DFT results

Task: estimate the rev-vdW-DF2 result for PbHgSe2 (P-6m2).
Answer: E_form -0.1 eV per atom

Q: What does PBE give for TaAg (Cmmm)?
A: The E_form is 0.4 eV per atom.